Computed values

Q: What does TPSSh give for rubidium lithium magnesium sulfide (RbLiMgS$_{2}$) (space group I$\bar{4}$m2)?
A: The theoretical smallest direct gap is 4.394 eV.